r2SCAN run on Rb2SnO3 in Cmcm finished: formation enthalpy = -1.76 eV per atom
r2SCAN+rVV10 run on TlYZnS3 in Cmcm finished: formation enthalpy = -1.43 eV per atom
r2SCAN run on PdY3 in Pnma, orthorhombic finished: formation enthalpy = -0.48 eV per atom
r2SCAN+rVV10 run on indium monoselenide in P-3m1, trigonal finished: formation enthalpy = -0.65 eV per atom; vs experiment: InSe (rhombohedral, R3m): formation enthalpy -118 kJ/mol (298 K)
r2SCAN run on SrLi4K2Ge8Si16P24 in P4/m, tetragonal finished: formation enthalpy = -0.30 eV per atom
rev-vdW-DF2 run on CuLi2Ge in P63/mmc, hexagonal finished: formation enthalpy = -0.27 eV per atom
r2SCAN run on ZrZnK2Se3S in Pm, monoclinic finished: formation enthalpy = -1.41 eV per atom
r2SCAN run on Nb2Mo2N3 in I4/mmm finished: formation enthalpy = -0.76 eV per atom
r2SCAN run on potassium ditungstate in P21/c, monoclinic finished: formation enthalpy = -2.40 eV per atom
r2SCAN run on MoTh2N3 in Immm, orthorhombic finished: formation enthalpy = -1.44 eV per atom
r2SCAN+U run on chromium tantalate in Cmmm, orthorhombic finished: formation enthalpy = -2.85 eV per atom
r2SCAN run on Zr4Sc11SrN16 in I4/mmm, tetragonal finished: formation enthalpy = -2.04 eV per atom
r2SCAN run on PbC2O6 in I-42d, tetragonal finished: formation enthalpy = -1.15 eV per atom
r2SCAN+rVV10 run on MgSr2Sb2 in P42/mcm, tetragonal finished: formation enthalpy = -1.05 eV per atom
r2SCAN+rVV10 run on Gd2Os in I4/mmm finished: formation enthalpy = -0.13 eV per atom
r2SCAN+rVV10 run on PtTe8 in R-3, rhombohedral finished: formation enthalpy = -0.06 eV per atom
r2SCAN+rVV10 run on gallium antimonate in Pnc2, orthorhombic finished: formation enthalpy = -1.85 eV per atom
r2SCAN run on V2SiSe2 in P-3m1, trigonal, NSP calculation finished: formation enthalpy = -0.44 eV per atom
r2SCAN run on Pb2YGe in Cmcm, orthorhombic finished: formation enthalpy = -0.38 eV per atom
r2SCAN+U run on FeBiO4 in Pmc21, orthorhombic finished: formation enthalpy = -1.19 eV per atom
r2SCAN+rVV10 run on PdTeSe in P3m1, trigonal finished: formation enthalpy = -0.34 eV per atom
r2SCAN+rVV10 run on Bi3LaS6 in P21/m, monoclinic finished: formation enthalpy = -0.98 eV per atom
r2SCAN run on Zn3B7As2N7 in P3, trigonal finished: formation enthalpy = -0.98 eV per atom
r2SCAN run on Ga18Zn3TaTi6 in P4mm, tetragonal finished: formation enthalpy = -0.36 eV per atom